First-principles data

MgHf2O5 (space group Cmcm), Nb on Hf's site, in the growth that favours it most by r2SCAN with HSE06 band edges → formation energy in the +1 charge state with the Fermi level at the valence band maximum -3.71 eV, formation energy in the 0 charge state with the Fermi level at the valence band maximum 0.60 eV, formation energy in the -1 charge state with the Fermi level at the valence band maximum 5.94 eV, formation energy in the -2 charge state with the Fermi level at the valence band maximum 12.16 eV, formation energy in the -3 charge state with the Fermi level at the valence band maximum 18.61 eV
C15 MgCu₂ by vdW-DF-cx → bulk modulus K 98 GPa [measured: bulk modulus = 89.4 GPa (Voigt average from measured stiffnesses)]
orthorhombic Ca1 Se5 Sn4 (space group Immm), electrons by r2SCAN + spin-orbit coupling (remark: The undoped crystal's own electrons and holes change the coefficient by 10 μV/K or more up to 10¹⁸ per cm³ at 300 K, up to 10¹⁹ at 600 K and up to 10²⁰ at 900 K, and the second set's often at heavier doping and lower temperature too. Those values, of which some even have their sign reversed, hang on the gap, and on giving electrons and holes the same relaxation time. r2SCAN usually makes a gap too narrow. HSE06 gives these bands a gap of 0.23 eV) → highest power factor normalised by the relaxation time at 600 K 26 ×10¹⁰ W/(m K² s), highest power factor normalised by the relaxation time at 900 K 51 ×10¹⁰ W/(m K² s)
Sr3B6O11F2 (space group P21), O on F's site, site 2a at 0.34 0.44 0.9 by r2SCAN with HSE06 band edges → number of unpaired spins in charge state 0 1, number of unpaired spins in charge state -1 0.00
tetragonal K3 O8 Ta1 (space group I4̄2m), electrons by HSE06 + spin-orbit coupling → thermopower at 900 K for a doping level of 1e+18 cm⁻³ -780 μV/K, thermopower at 900 K for a doping level of 1e+19 cm⁻³ -582 μV/K, thermopower at 900 K for a doping level of 1e+20 cm⁻³ -385 μV/K, thermopower at 900 K for a doping level of 1e+21 cm⁻³ -201 μV/K
t-ZrO₂(001) on MgAl₂O₄(100) by r2SCAN+rVV10 → ideal work of separation 2.14 J/m^2, interface dipole potential step ΔV 0.80 eV
tetragonal Au1 Mn1 P1 Sr1 (space group P4/nmm), 197Au Mössbauer spectrum by r²SCAN → quadrupole splitting ΔEQ of Au 4.37 mm/s, electric field gradient Vzz at Au 41.2 ×10²¹ V/m², quadrupole asymmetry parameter for gold 0.00
melt-quenched amorphous Zr-Cu (33 at.% Cu, balance Zr) by r²SCAN (remark: a learned potential made the glass) → tensile modulus 61.468 GPa
monoclinic Bi1 Dy1 K2 S4 (space group P2/m) by r2SCAN+rVV10 (remark: 4f levels left out) → calculated band gap with SOC 1.95 eV, calculated direct band gap with SOC 2.03 eV
monoclinic Co3 Sc2 Si5 (space group C2/c) by r²SCAN → average atomic basin volume of scandium from Bader analysis 10.5 Å^3, average atomic basin volume of cobalt from Bader analysis 14.1 Å^3
tetragonal Fe1 Ni1 Rh2 (space group I4̄m2) by r2SCAN + spin-orbit coupling → μ_orb of Fe (spins ∥ c) 0.055 Bohr magnetons, μ_orb of Fe (spins ∥ a) 0.062 Bohr magnetons, μ_orb of Ni (spins ∥ a) 0.049 Bohr magnetons
YSF(0001) on PtS(100) by r2SCAN+rVV10 → ideal work of separation 0.46 J/m^2
monoclinic Bi1 Cu1 O2 (space group P2₁/m) by r2SCAN+rVV10 → 1D u_rms(Bi) at 0 K 0.032 Å, 1D u_rms(Cu) at 0 K 0.047 Å, 1D u_rms(O) at 0 K 0.059 Å
tetragonal Al1 Fe5 Ga2 (space group I4/mmm) by r2SCAN + spin-orbit coupling → μ_orb of Ga (spins ∥ c) -0.004 Bohr magnetons, μ_orb of Al (spins ∥ c) -0.004 Bohr magnetons, μ_orb of Ga (spins ∥ a) -0.002 Bohr magnetons, μ_orb of Al (spins ∥ a) -0.001 Bohr magnetons
orthorhombic Mg4 Pd1 Pt5 (space group Pmmm) by r²SCAN → electric field gradient Vzz at Pd 0.73 ×10²¹ V/m², quadrupole asymmetry parameter for palladium 0.05, abs(CQ) for Pd 11.6 MHz, highest NQR transition frequency for Pd 3.48 MHz
monoclinic O6 S2 Ti1 (space group P2₁/c), T/K = 300 by r2SCAN+U → median relaxation time of heat-carrying phonons along the lowest-κ direction 1.2 ps